Compound	Case	Functional	Remark	Excess specific resistance relative to the clean boundary [fΩ m²]	Areal resistance [fΩ m²]	Mean electron reflection probability [%]	Landauer conductance per unit area [×10¹⁵ S/m²]
Mo at the Σ5 (001) twist grain boundary in fcc Rh	substituting for Rh, 1.38 solute atoms per nm²	LAK + Landauer transport	the same calculation in r2SCAN missed its lab check on pure metals' clean boundaries; may not be converged	0.037	0.412	49.7	1.207
L12 Al₃Sc Σ5 (310)[001] symmetric tilt boundary with Mg replacing Al	solute coverage of 0.95 nm⁻²	r²SCAN + Landauer transport	this method missed its lab check on pure metals' clean boundaries; may not be converged	0	1.79	50.9	0.2845
N impurity at the (111) Σ7 twist grain boundary in fcc Cu	interstitial impurity, 2.58 impurity atoms per nm²	r²SCAN + Landauer transport	this method missed its lab check on pure metals' clean boundaries; may not be converged	0.418	0.522	36.8	0.7045
Mn replacing Ni at a (101) twin boundary in NiSi (MnP-type)	solute coverage of 0.99 nm⁻²	PBEsol + Landauer transport	the same calculation in r2SCAN missed its lab check on pure metals' clean boundaries; a lower structure may exist; the solute hardly binds there; the solute's site lies off the boundary plane; the functionals differ widely on the added resistance; what a magnetic solute adds depends strongly on the functional; may not be converged	-0.080	1.53	49.2	0.3212
Mg substituting for Ru at the Σ3 (111)[1-10] symmetric tilt grain boundary in CsCl-type RuAl	6.49 solute atoms per nm²	LAK + Landauer transport	the same calculation in r2SCAN missed its lab check on pure metals' clean boundaries; the solute changed the boundary's structure; may not be converged	1.86	3.39	82.4	0.2434
C at the Σ3 (110) twist grain boundary in bcc W	interstitial, 1.17 solute atoms per nm²	LAK + Landauer transport	the same calculation in r2SCAN missed its lab check on pure metals' clean boundaries; the functionals differ widely on the added resistance; may not be converged	-0.45	1.62	53.0	0.3280
Zn solute at a symmetric Σ11 (113)/[1-10] tilt boundary in BCC Mo	Mo-site substitution, solute areal density 1.01 nm⁻²	PBEsol + Landauer transport	the same calculation in r2SCAN missed its lab check on pure metals' clean boundaries; may not be converged	0.033	0.850	51.7	0.6087
O in fcc Al (at the Σ5 (001) twist GB)	interstitial impurity, 2.51 impurity atoms per nm²	LAK + Landauer transport	the same calculation in r2SCAN missed its lab check on pure metals' clean boundaries; the solute changed the boundary's structure; may not be converged	0.087	0.390	35.9	0.9210
W substituting for Al at the Σ3 (111)[1-10] symmetric tilt grain boundary in CsCl-type NiAl	1.76 solute atoms per nm²	r²SCAN + Landauer transport	this method missed its lab check on pure metals' clean boundaries; may not be converged	0.649	1.35	59.3	0.4398